First-principles data

Compound  Symmetry  Case  Theory  Remark  Result
AcCdPO  P4/nmm  -  r²SCAN  -  harmonic average of the effective mass of holes over crystal directions 0.384 m_0
delafossite AlCuO₂  R-3m  palladium replacing copper, on 1 of 16 sublattice sites  HSE  -  unit cell dimension a 2.854 Å; c lattice constant 17.00 Å; mean dopant–neighbour distance over the 2 closest atoms 1.993 Å; change in average atomic volume 0.362 %
InO₃Sb  R3m  -  HSE  -  calculated energy gap 4.30 eV
AgSeF5  Cc  neutral Se-on-Ag antisite, 28-atom cell  r²SCAN  -  net μ_spin per cell 3 μ_B; largest single-site spin moment (m_max) 1.718 μ_B
Cu₅Ga₇Sc  Cm  aluminum replacing gallium (next to 4 Cu, 9 Ga and 1 Sc), on 1 of 14 sublattice sites  HSE  -  substitutional energy -0.05 eV
B₄Ta₃  Immm  indium replacing tantalum (7-fold site), on 1 of 15 sublattice sites  HSE  doubtful: it includes the strain energy of another functional's geometry  substitutional energy 4.70 eV
K2HgSeTe  P21/m  -  r2SCAN-L  -  m_e* 0.22 m_0
Ni₃P₄PdTi₂Zr  Pm  -  SevenNet-l3i5 (machine-learned potential)  -  ΔH_f -0.99 eV per atom
AsCoMg  Pnma  -  LDA  doubtful: it includes the strain energy of another functional's geometry  ΔH_f -0.48 eV per atom
Ga₂YZn  P4/mmm  neutral gallium-on-zinc antisite, 32 atoms/cell  GGA-PBEsol  -  average DOS within approximately ±0.4 eV of the Fermi level 0.334 states/eV per atom
BaYb2NiO5  Immm  -  GGA-PBEsol  4f moments left out  average DOS within approximately ±0.2 eV of the Fermi level 0.300 states/eV per atom; spin polarization near the Fermi level -67.36 %; largest single-site spin moment (m_max) 0.880 μ_B
BaCu2Sb2Se6  P-1  neutral Cu vacancy, 33-atom cell, from the pure elements  r²SCAN  -  E_form 0.37 eV
laitakarite (Bi₄Se₃)  -  phosphorus replacing bismuth (3-fold site), on 1 of 16 sublattice sites  r2SCAN+rVV10  -  substitutional energy 0.35 eV
CaGaSiSr  Amm2  neutral missing strontium atom, 28-atom supercell, referenced to the pure elements  N12  doubtful: it includes the strain energy of another functional's geometry  E_form 2.80 eV
Ni5Ga4Al  P4/mmm  -  MACE-MPA-0 (machine-learned potential)  -  cell volume per atom 12.3 A^3/atom
ordered CuIn₀.₅Ga₀.₅O₂  P-3m1  neutral missing oxygen atom (next to 1 Cu and 3 Ga), 32 atoms/cell  HSE  -  calculated largest energy gap near the Fermi level 1.713 eV; calculated electronic gap between occupied and empty levels 1.713 eV